[r2SCAN+rVV10] NaF2 (P-1): ΔE vs. competing phases = 11 meV atom⁻¹
[r2SCAN+rVV10] CsSrI2Cl (Pnma): formation energy = -2.2 eV/atom